Calculated properties

compound & case & functional & remark & energy required for desorption of the etch product [eV] \\
\hline
(-111)-oriented HfF4 surface & reaction Hf(Me2amd)* + 3 F* → Hf vacancy + HfF3(Me2amd)(g) (Me2amd = N,N'-dimethylacetamidinate) at a top Hf atom (originally bonded to 6 F), A = 1.78 nm² per surface cell & RPBE//r2SCAN+rVV10 & not checked against measurements & 1.27 \\
(10-10)-oriented LaCl3 surface & reaction La(NH2)3* → La vacancy + La(NH2)3(g) at a top La atom (originally bonded to 8 Cl), A = 1.96 nm² per surface cell & RPBE//r2SCAN+rVV10 & not checked against measurements; a state may be metastable & 2.58 \\
(001)-oriented CuCl2 surface & reaction Cu(PEt3)2* + 2 Cl* → Cu vacancy + CuCl2(PEt3)2(g) at a top Cu atom (originally bonded to 4 Cl), A = 1.67 nm² per surface cell & r2SCAN+rVV10 & not checked against measurements; a lower magnetic state may exist; a state may be metastable; a structure isn't fully relaxed; another spin state is close in energy; includes a change of distant moments; its electronic state is in doubt & 2.54 \\
(110)-oriented NiF2 surface & reaction Ni(PMe3)2* + 2 F* → Ni vacancy + NiF2(PMe3)2(g) at a top Ni atom (originally bonded to 5 F), A = 1.20 nm² per surface cell & r2SCAN+rVV10 & not checked against measurements & 4.59 \\
HfOF2 in amorphous form & reaction Hf(C2H5)* + 3 F* → Hf vacancy + HfF3(C2H5)(g) at a top Hf atom (originally bonded to 6 F), A = 1.39 nm² per surface cell & r2SCAN+rVV10 & not checked against measurements; a state may be metastable; one site of one small amorphous model & 2.90 \\
clean Y2O3(111) slab with the bixbyite structure & reaction YCl3(THF)2* + 3 H* (on O) → Y vacancy holding 3 H + YCl3(THF)2(g) at a top Y atom (originally bonded to 5 O), A = 1.94 nm² per surface cell & HSE06-D3(BJ)//r2SCAN+rVV10 & not checked against measurements; a state may be metastable & 6.17 \\
(001)-oriented SnF4 surface & reaction Sn(OCH3)3* + F* → Sn vacancy + SnF(OCH3)3(g) at a top Sn atom (originally bonded to 6 F), A = 1.65 nm² per surface cell & RPBE//r2SCAN+rVV10 & not checked against measurements & 1.29 \\
fluorinated monoclinic ZrO2(-111), with 18.0 F per nm² & reaction Zr(NH2)4* → Zr vacancy + Zr(NH2)4(g) at a top Zr atom (originally bonded to 6 F; already out on the surface, 6.4 Å from its lattice site), in a rebuilt form of the surface, 1.33 nm² cell & rev-vdW-DF2//r2SCAN+rVV10 & not checked against measurements; a state may be metastable; includes a rearrangement of the surface; the surface has many rebuilt forms, and lower ones may exist; the surface is metastable, as it has a lower form & 3.95 \\
(0001) surface of fluorinated α-Al2O3, 15.3 F atoms/nm² & reaction Al(SCH3)2* + F* → Al vacancy + AlF(SCH3)2(g) at a top Al atom (originally bonded to 3 O and 3 F), A = 1.37 nm² per surface cell & ωB97M-V//r2SCAN+rVV10 & not checked against measurements; a state may be metastable & 2.70 \\
(100)-oriented HfF4 surface & reaction Hf(OH)3* + F* → Hf vacancy + HfF(OH)3(g) at a top Hf atom (originally bonded to 6 F), A = 1.52 nm² per surface cell & ωB97M-V//r2SCAN+rVV10 & not checked against measurements & 4.48 \\
ScF3(100) at its fivefold site & reaction Sc(NH2)3* → Sc vacancy + Sc(NH2)3(g) at a top Sc atom (originally bonded to 5 F), 1.62 nm² cell & r2SCAN+rVV10 & not checked against measurements; a state may be metastable; includes a rearrangement of the surface; the vacancy's form may be peculiar to r2SCAN+rVV10 & 5.82 \\
CoCl2(10-14) surface with one added formula unit of CoCl2 & reaction Co(hfac)* + Cl* → CoCl(hfac)(g) at the added Co atom (originally bonded to 4 Cl), A = 1.49 nm² per surface cell & ωB97M-V//r2SCAN+rVV10 & not checked against measurements & 1.77 \\
ZrF4 in amorphous form & reaction Zr(py)* + 4 F* → Zr vacancy + ZrF4(py)(g) (py = pyridine) at a top Zr atom (originally bonded to 6 F), A = 1.39 nm² per surface cell & rev-vdW-DF2//r2SCAN+rVV10 & not checked against measurements; one site of one small amorphous model & 2.78 \\
fluorinated rutile SnO2(110), with 9.3 F per nm² & reaction Sn(NH2)* + 3 F* → Sn vacancy + SnF3(NH2)(g) at a top Sn atom (originally bonded to 5 O and 1 F), 1.29 nm² cell & HSE06-D3(BJ)//r2SCAN+rVV10 & not checked against measurements; a state may be metastable; sensitive to the slab's thickness & 5.73 \\
NiCl2(10-14) with one added NiCl2 unit & reaction Ni(THF)* + 2 Cl* → NiCl2(THF)(g) at the added Ni atom (originally bonded to 4 Cl), 1.44 nm² cell & r2SCAN+rVV10 & not checked against measurements & 1.87 \\
(10-14)-oriented MnCl2 surface & reaction Mn(dmpe)* + 2 Cl* → Mn vacancy + MnCl2(dmpe)(g) (dmpe = 1,2-bis(dimethylphosphino)ethane) at a top Mn atom (originally bonded to 5 Cl), A = 1.58 nm² per surface cell & r2SCAN+rVV10 & not checked against measurements & 2.97 \\
(10-14)-oriented MgCl2 surface & reaction Mg(PF3)2* + 2 Cl* → Mg vacancy + MgCl2(PF3)2(g) at a top Mg atom (originally bonded to 5 Cl), A = 1.56 nm² per surface cell & r2SCAN+rVV10 & not checked against measurements; a state may be metastable & 2.61 \\
ZnF2(110) surface with one added formula unit of ZnF2 & reaction Zn(PMe3)* + 2 F* → ZnF2(PMe3)(g) at the added Zn atom (originally bonded to 5 F), A = 1.65 nm² per surface cell & HSE06-D3(BJ)//r2SCAN+rVV10 & not checked against measurements; a state may be metastable & 3.07 \\
Cu2O(111) at zero adsorbate coverage & reaction CuCl(NH3)2* + H* (on O) → Cu vacancy holding 1 H + CuCl(NH3)2(g) at a top Cu atom (originally bonded to 1 O), A = 1.24 nm² per surface cell & RPBE//r2SCAN+rVV10 & not checked against measurements; a state may be metastable; another spin state is close in energy; its electronic state is in doubt & 1.85 \\
(110)-oriented CuCl surface & reaction Cu(OH)* → Cu vacancy + Cu(OH)(g) at a top Cu atom (originally bonded to 3 Cl), A = 1.60 nm² per surface cell & rev-vdW-DF2//r2SCAN+rVV10 & not checked against measurements; the whole slab distorted, so it may not be the real surface & 2.85 \\
(01-12) surface of α-AlF3 at its hexacoordinate site & reaction Al(PMe3)* + 3 F* → Al vacancy + AlF3(PMe3)(g) at a top Al atom (originally bonded to 6 F), A = 1.92 nm² per surface cell & ωB97M-V//r2SCAN+rVV10 & not checked against measurements; a state may be metastable & 5.72 \\
BaF2(111) & reaction BaI2* → Ba vacancy + BaI2(g) at a top Ba atom (originally bonded to 7 F), 1.48 nm² cell & rev-vdW-DF2//r2SCAN+rVV10 & not checked against measurements; a state may be metastable & 5.38 \\
clean Sc2O3(111) slab with the bixbyite structure & reaction Sc(hfac)3* + 3 H* (on O) → Sc vacancy holding 3 H + Sc(hfac)3(g) at a top Sc atom (originally bonded to 5 O), A = 1.67 nm² per surface cell & HSE06-D3(BJ)//r2SCAN+rVV10 & not checked against measurements; a state may be metastable; crowded by its periodic images; the last uptake includes an O atom's return to its site & 5.00 \\
MgO(100) at zero adsorbate coverage & reaction MgCl2(PEt3)* + 2 H* (on O) → Mg vacancy holding 2 H + MgCl2(PEt3)(g) at a top Mg atom (originally bonded to 5 O), A = 1.41 nm² per surface cell & r2SCAN+rVV10 & not checked against measurements; a state may be metastable & 3.12 \\